First-principles data

Crystal; Symmetry; Case; Functional; Result; lab value
Pb5CdSe6; C2/m; -; DFT-PBEsol; "density ρ 8.190 g/cm³; mean nearest-neighbour distance 2.930 Å; unit-cell edge length a 7.388 Å; lattice parameter b 12.76 Å; unit-cell edge length c 7.404 Å; β angle of the conventional unit cell 109.6 °"; -
SrPt3O6; Cmmm, orthorhombic; -; DFT-PBEsol; "density ρ 10.43 g/cm³; mean nearest-neighbour distance 2.038 Å; unit-cell edge length a 7.295 Å; lattice parameter b 10.31 Å; unit-cell edge length c 3.253 Å; average of the 8 shortest interatomic distances from the Sr site 2.490 Å"; -
Zn3SiO5; R3m; -; DFT-PBE; "density ρ 4.760 g/cm³; mean nearest-neighbour distance 1.821 Å; unit-cell edge length a 6.462 Å; unit-cell edge length c 26.41 Å; average of the 6 shortest interatomic distances from the Zn site 2.236 Å"; -
CdZnO2; P3m1; -; DFT-PBE; "density ρ 6.021 g/cm³; mean nearest-neighbour distance 2.044 Å; unit-cell edge length a 3.430 Å; unit-cell edge length c 5.678 Å; minimum Cd–neighbor distance d_min 2.178 Å"; -
PbGeCSe; P3m1; -; rev-vdW-DF2; "density ρ 7.706 g/cm³; mean nearest-neighbour distance 2.214 Å; unit-cell edge length a 3.257 Å; unit-cell edge length c 8.699 Å; average of the 3 shortest interatomic distances from the Ge site 1.964 Å"; -
titanium aluminide (TiAl); Pnma, orthorhombic; -; DFT-PBEsol; "density ρ 3.924 g/cm³; mean nearest-neighbour distance 2.711 Å; unit-cell edge length a 5.205 Å; lattice parameter b 4.482 Å; unit-cell edge length c 5.430 Å; average of the 2 shortest interatomic distances from the Al site 2.714 Å"; TiAl (P4/mmm): density 3.9 g/cm³
NaKTaNbO6; R3, rhombohedral; -; DFT-PBEsol; "density ρ 5.131 g/cm³; mean nearest-neighbour distance 2.034 Å; unit-cell edge length a 5.394 Å; unit-cell edge length c 16.64 Å; average of the 6 shortest interatomic distances from the K site 2.641 Å"; -
BeZn2Se3; Immm, orthorhombic; -; DFT-PBEsol; "density ρ 6.094 g/cm³; mean nearest-neighbour distance 2.527 Å; unit-cell edge length a 3.607 Å; lattice parameter b 5.175 Å; unit-cell edge length c 11.00 Å; average of the 6 shortest interatomic distances from the Be site 2.506 Å"; -
Ga5AlAs5Bi; P3m1, trigonal; -; DFT-PBEsol; "density ρ 5.509 g/cm³; mean nearest-neighbour distance 2.478 Å; unit-cell edge length a 4.068 Å; unit-cell edge length c 20.17 Å; average of the 4 shortest interatomic distances from the Bi site 2.660 Å"; -
SmCrGe3; P63/mmc, hexagonal; -; DFT-PBEsol; "density ρ 7.855 g/cm³; mean nearest-neighbour distance 2.567 Å; unit-cell edge length a 6.056 Å; unit-cell edge length c 5.595 Å; average of the 12 shortest interatomic distances from the Sm site 3.103 Å"; -
CsKH6HfO6; R3, rhombohedral; -; DFT-r2SCAN; "density ρ 4.285 g/cm³; mean nearest-neighbour distance 1.301 Å; unit-cell edge length a 6.952 Å"; -
PdSi; Fm-3m; at 1.5 GPa; DFT-PBEsol; "density ρ 7.237 g/cm³; mean nearest-neighbour distance 2.490 Å; minimum Pd–neighbor distance d_min 2.490 Å"; PdSi (Pnma) at ambient pressure: density 7.69 g/cm³
CuGaOS; P3m1, trigonal; -; DFT-PBEsol; "density ρ 5.069 g/cm³; mean nearest-neighbour distance 2.102 Å; unit-cell edge length a 3.463 Å; unit-cell edge length c 5.720 Å; average of the 4 shortest interatomic distances from the S site 2.193 Å"; -
SbGa2PAs2; Imm2, orthorhombic; -; DFT-PBE; "density ρ 4.638 g/cm³; mean nearest-neighbour distance 2.494 Å; unit-cell edge length a 4.096 Å; lattice parameter b 12.76 Å; unit-cell edge length c 6.058 Å; average of the 4 shortest interatomic distances from the Sb site 2.806 Å"; -
rock salt hafnium carbide; Fm-3m, cubic; +1% axial strain in the [001] direction; DFT-PBE; "density ρ 12.53 g/cm³; mean nearest-neighbour distance 2.320 Å; d_min(Hf–first shell) 2.320 Å; maximum first-shell Hf–neighbour separation r_max 2.347 Å; ⟨ε⊥⟩ -0.165 %"; unstrained HfC (fcc, Fm-3m): density 12.2 g/cm³ (pyrolytic deposit)
tungsten mononitride (WN); P63mc, hexagonal; -; DFT-PBEsol; "density ρ 14.23 g/cm³; mean nearest-neighbour distance 1.987 Å; unit-cell edge length a 2.886 Å; unit-cell edge length c 6.403 Å; average of the 4 shortest interatomic distances from the W site 2.043 Å"; WN (phase not stated): density 15940 kg/m³
Co2Au; I4/mmm, tetragonal; -; DFT-PBE; "density ρ 12.98 g/cm³; mean nearest-neighbour distance 2.506 Å; unit-cell edge length a 2.738 Å; unit-cell edge length c 10.75 Å; average of the 12 shortest interatomic distances from the Co site 2.634 Å"; -
cubic SrTiO3; Pm-3m; +1.2% uniaxial strain along [110]; DFT-PBEsol; "density ρ 5.120 g/cm³; mean nearest-neighbour distance 2.109 Å; d_min(Sr–first shell) 2.746 Å; maximum first-shell Sr–neighbour separation r_max 2.788 Å; ⟨ε⊥⟩ -0.280 %"; unstrained SrTiO3 (Pm-3m): density 5.13 g/cm³ (synthetic)
zinc telluride (ZnTe); -; biaxially strained by -2% in the (110) plane; DFT-PBE; "density ρ 5.572 g/cm³; mean nearest-neighbour distance 2.643 Å; d_min(Te–first shell) 2.643 Å; maximum first-shell Te–neighbour separation r_max 2.665 Å; relative change in the (110) interplanar spacing 1.472 %"; unstrained ZnTe (sphalerite, F-43m): density 5.668 g/cm³
MnPtGe; P63/mmc, hexagonal; ferromagnetic (10-10) sheets with alternating magnetization; DFT-PBE; "density ρ 11.72 g/cm³; mean nearest-neighbour distance 2.604 Å"; -
cubic germanium telluride; Fm-3m, cubic; -; DFT-PBE; "density ρ 6.124 g/cm³; mean nearest-neighbour distance 3.005 Å; unit-cell edge length a 6.011 Å; average of the 6 shortest interatomic distances from the Ge site 3.005 Å"; density 6.14 g/cm³ (halite), a = 5.996 Å (rock salt)
InGaAlSb3; P3m1, trigonal; -; DFT-PBEsol; "density ρ 5.180 g/cm³; mean nearest-neighbour distance 2.684 Å; unit-cell edge length a 4.430 Å; unit-cell edge length c 10.88 Å; average of the 4 shortest interatomic distances from the Sb site 2.716 Å"; -
AlGeN2; P63/mmc, hexagonal; -; DFT-PBEsol; "density ρ 4.801 g/cm³; mean nearest-neighbour distance 1.841 Å; unit-cell edge length a 3.031 Å; unit-cell edge length c 11.10 Å; average of the 6 shortest interatomic distances from the Al site 2.010 Å"; -
BaPbZrSnO6; P4mm, tetragonal; -; DFT-PBE; "density ρ 7.337 g/cm³; mean nearest-neighbour distance 2.215 Å; unit-cell edge length a 4.197 Å; unit-cell edge length c 8.359 Å; mean distance between the Sn site and its first-shell neighbors 2.038 Å"; -
CoNi; Imma, orthorhombic; -; DFT-PBEsol; "density ρ 9.432 g/cm³; mean nearest-neighbour distance 2.443 Å; unit-cell edge length a 4.901 Å; lattice parameter b 6.884 Å; unit-cell edge length c 4.910 Å"; -
RuNi3Si8; C2/m; -; DFT-PBEsol; "density ρ 5.174 g/cm³; mean nearest-neighbour distance 2.338 Å; unit-cell edge length a 12.82 Å; lattice parameter b 3.821 Å; unit-cell edge length c 6.677 Å; β angle of the conventional unit cell 99.94 °"; -
rock salt zirconium monosulfide; Fm-3m, cubic; -; DFT-PBEsol; "density ρ 5.962 g/cm³; mean nearest-neighbour distance 2.580 Å; unit-cell edge length a 5.159 Å; average of the 6 shortest interatomic distances from the Zr site 2.580 Å"; a = 5.152 Å (NaCl type, 298 K)
Zn2Mn3O5; I4/mmm, tetragonal; -; DFT-PBEsol; "density ρ 6.091 g/cm³; mean nearest-neighbour distance 2.135 Å; unit-cell edge length a 3.019 Å; unit-cell edge length c 22.47 Å; average of the 6 shortest interatomic distances from the Zn site 2.164 Å"; -
LaGeGa; I-4m2; -; DFT-PBE; "density ρ 6.569 g/cm³; mean nearest-neighbour distance 2.739 Å; unit-cell edge length a 4.392 Å; unit-cell edge length c 14.74 Å; average of the 3 shortest interatomic distances from the Ga site 2.491 Å"; -
1T-lithium titanium disulfide; -; -; DFT (LDA); "density ρ 3.352 g/cm³; mean nearest-neighbour distance 2.440 Å; unit-cell edge length a 3.349 Å; unit-cell edge length c 6.066 Å; average of the 6 shortest interatomic distances from the Ti site 2.422 Å"; a = 3.455, c = 6.195 Å
ScCuFe2S4; P4/mmm; -; DFT-PBE; "density ρ 4.480 g/cm³; mean nearest-neighbour distance 2.374 Å; unit-cell edge length a 4.381 Å; unit-cell edge length c 6.729 Å; average of the 5 shortest interatomic distances from the Fe site 2.257 Å"; -
Zr2CoRuNi2Si4; C222; -; DFT-PBE; "density ρ 6.689 g/cm³; mean nearest-neighbour distance 2.399 Å; unit-cell edge length a 5.366 Å; lattice parameter b 9.866 Å; unit-cell edge length c 5.367 Å; average of the 4 shortest interatomic distances from the Co site 2.252 Å"; -